DFT results

crystal & case & functional & on-site IFC of Re (isotropic) [eV/Å²] \\
\hline
rock-salt MgO & rhenium at the magnesium position, charge state +2, 3 unpaired electrons & r2SCAN & 36.6 \\